First-principles data

Task: estimate the PBE+D3(BJ) result for Mo4SeTe7 (space group Pm) (+1% uniaxial strain along [100]).
Answer: lattice constant a 6.376 Å, lattice constant b 3.412 Å, lattice constant c 13.13 Å, density 7.932 g/cm³, mean distance to the nearest neighbour 2.677 Å and shortest distance from Se to its first shell of neighbours 2.516 Å